DD-PBE0 on HSE06 geometries run on h-BN [P63/mmc], Mg-N pair (Mg_B–N_B), at the measured lattice, charge +2, spin 1/2, about C1 symmetry, nucleus: N with 3 B at 1.44 to 1.46 Å, 2.41 Å from the atom with the most spin finished: isotropic ¹⁴N hyperfine coupling a = 7.45 MHz, axial ¹⁴N hyperfine coupling b (A∥ = a + 2b) = 2.83 MHz, quadrupole coupling eQVzz/h of ¹⁴N = 0.32 MHz, net spin on the atom (in its Voronoi cell) = 0.047 electrons
DD-PBE0 on HSE06 geometries run on GaN, As-Mn pair (As_N–Mn_Ga), charge +1, spin 3/2, about Cs symmetry, nucleus: N with 1 Mn at 1.90 Å and 3 Ga at 1.98 Å, 1.9 Å from the atom with the most spin finished: isotropic ¹⁴N hyperfine coupling a = -4.11 MHz, axial ¹⁴N hyperfine coupling b (A∥ = a + 2b) = -2.42 MHz, quadrupole coupling eQVzz/h of ¹⁴N = 1.05 MHz, net spin on the atom (in its Voronoi cell) = -0.068 electrons
HSE06 run on AlN, B-Ge pair (B_Al–Ge_Al), charge 0, spin 1/2, about C1 symmetry, nucleus: N with 1 B at 1.58 Å, 2 Al at 1.93 to 1.95 Å and 1 Ge at 2.08 Å, 2.08 Å from the atom with the most spin (remark: this charge is never the stable one) finished: isotropic ¹⁴N hyperfine coupling a = 97.3 MHz, axial ¹⁴N hyperfine coupling b (A∥ = a + 2b) = 10.5 MHz, quadrupole coupling eQVzz/h of ¹⁴N = -1.15 MHz, field-gradient asymmetry η = 0.72, net spin on the atom (in its Voronoi cell) = 0.212 electrons, net s spin on the atom (in its PAW sphere) = 0.033 electrons
DD-PBE0 on HSE06 geometries run on β-Si3N4, Cd substitutional on Si (Cd_Si), charge 0, spin 1, about Cs symmetry, nucleus: N with 3 Si at 1.72 to 1.73 Å, 4.8 Å from the atom with the most spin, mean of 2 alike finished: isotropic ¹⁴N hyperfine coupling a = 1.74 MHz, axial ¹⁴N hyperfine coupling b (A∥ = a + 2b) = 1.64 MHz, quadrupole coupling eQVzz/h of ¹⁴N = -2.09 MHz, net spin on the atom (in its Voronoi cell) = 0.056 electrons
DD-PBE0 on HSE06 geometries run on HfSiO4 [I41/amd], F on O's site next to N on O's site, charge +1, spin 1/2, about Cs symmetry, nucleus: N with 1 Si at 1.74 Å and 2 Hf at 2.19 to 2.28 Å, part of the defect and with the most spin finished: isotropic ¹⁴N hyperfine coupling a = 23.5 MHz, axial ¹⁴N hyperfine coupling b (A∥ = a + 2b) = 39.2 MHz, quadrupole coupling eQVzz/h of ¹⁴N = 5.73 MHz, net spin on the atom (in its Voronoi cell) = 0.873 electrons
DD-PBE0 on HSE06 geometries run on sinoite (Si2N2O), F-P pair (F_O–P_Si), charge +1, spin 1/2, about C1 symmetry, nucleus: N with 1 P at 1.65 Å and 2 Si at 1.77 to 1.78 Å, 1.65 Å from the atom with the most spin finished: isotropic ¹⁴N hyperfine coupling a = 17.1 MHz, axial ¹⁴N hyperfine coupling b (A∥ = a + 2b) = 7.64 MHz, quadrupole coupling eQVzz/h of ¹⁴N = -2.78 MHz, net spin on the atom (in its Voronoi cell) = 0.133 electrons
r2SCAN on HSE06 geometries run on InGaZnO4 [P2/m], N-W pair (N_O–W_In), Ga and Zn ordered in rows, charge +1, spin 1/2, on the In site with 6 O at a mean 2.19 Å and the O site with 1 Ga and 3 In at a mean 2.15 Å, about Cs symmetry, nucleus: N with 1 W at 1.80 Å, 1 Ga at 2.04 Å and 2 In at 2.37 Å, part of the defect, 1.8 Å from the atom with the most spin (remark: sensitive to the k-mesh; in a test radical the isotropic part was over 25% off the all-electron value) finished: isotropic ¹⁴N hyperfine coupling a = -3.44 MHz, axial ¹⁴N hyperfine coupling b (A∥ = a + 2b) = 1.29 MHz
PBEsol on HSE06 geometries run on Si, S-N pair (S_Si–N_i), charge 0, spin 1/2, about Cs symmetry, nucleus: N with 3 Si at 1.71 to 1.77 Å, part of the defect, 5.34 Å from the atom with the most spin (remark: the cell is far too small for this state) finished: isotropic ¹⁴N hyperfine coupling a = 0.65 MHz, axial ¹⁴N hyperfine coupling b (A∥ = a + 2b) = 0.20 MHz, quadrupole coupling eQVzz/h of ¹⁴N = -1.49 MHz, net spin on the atom (in its Voronoi cell) = 0.004 electrons